DFT (PBEsol) run on Sr2MoWO6 (P-1) (remark: doubtful: the cell and its end members may not have kept one structure) finished: excess enthalpy over a mechanical mixture of C2/m SrMoO3 and C2/m SrWO3 = -14.19 meV/atom